DFT results

Crystal & Symmetry & System & Method & Remark & Result \\
\hline
Al3 Ga1 Mn3 O12 Y1 & R$\bar{3}$, No. 148 & parallel spin alignment & PBEsol+SOC & - & magnetization M 0.60 μB per atom \\
Ta$_{2}$Se$_{3}$ & P2$_{1}$/m, No. 11 & - & r2SCAN meta-GGA & - & V/N 20.3 Å^3/atom \\
Ag$_{3}$InAl$_{2}$Se$_{6}$ & I2$_{1}$2$_{1}$2$_{1}$, No. 24 & - & DFT (PBEsol) & - & heat of formation -0.50 eV atom⁻¹ \\
monoclinic As1 S1 Sc4 Se1 Te1 & P2/m, No. 10 & using the Sc$_{4}$SbTeSeS cell parameters & BEEF-vdW & - & electronic density of states near the Fermi level (within about 0.2 eV) 0.560 states/eV per atom \\
Ni$_{3}$Co$_{7}$ & C2/m, No. 12 & - & EAM (force field) & - & lowest optical phonon frequency at Γ (imaginary shown as negative) 103.1 cm-1 \\
TiNiPtCu & Pmmm, No. 47 & under an applied pressure of 6 GPa & DFT (PBEsol) & - & electronic density of states near the Fermi level (within about 0.2 eV) 1.088 states/eV per atom; ⟨v$_{F}$⟩ 2.075 10⁵ m/s \\
Ga4BP4Sb & R3m & - & r2SCAN meta-GGA & - & cell parameter a 3.832 Å; unit-cell edge length c 47.41 Å; density 4.425 g/cm³; mean nearest-neighbor separation 2.325 Å \\
MnFe$_{8}$Pt$_{2}$Pd & Amm2, No. 38 & shear strain of +4.5% between the [001] and [010] directions & EV93 & not the ground state & spin polarisation of the electronic states near the Fermi level -57.81 %; largest local magnetic moment (spin contribution) 3.564 μ_B \\
Te2SeSO8 & Cm & -0.8% uniaxial strain along [100] & DD-r2SCANH & - & computed lowest direct bandgap 5.304 eV \\
WMn$_{2}$Ge & P4/mmm, No. 123 & - & HSE12s & - & electronic density of states near the Fermi level (within about 0.2 eV) 0.156 states/eV per atom; ⟨v$_{F}$⟩ 5.879 10⁵ m/s \\
C$_{6}$H$_{15}$Cl$_{3}$CuN$_{2}$O & Pna2$_{1}$, No. 33 & under an applied pressure of 1 GPa & rVV10 & - & longest O bond length in the first coordination shell 1.001 Å; (V − V$_{0}$)/V$_{0}$ -4.370 % \\
La$_{3}$Pt$_{2}$O$_{7}$ & I4/mmm, No. 139 & - & DFT (PBEsol) & - & heat of formation -2.04 eV atom⁻¹ \\